DFT results

| crystal | case | method | remark | min E<sub>seg</sub> vs. substitutional solute in bulk Cu (E<sub>seg</sub> < 0: segregation favored) [eV] |
|---|---|---|---|---|
| sigma-5 (310)[001] symmetric tilt grain boundary in fcc Cu with Li impurity | one segregated atom for every 0.81 nm² of boundary | RPBE | the same calculation in r2SCAN missed its lab check | -0.40 |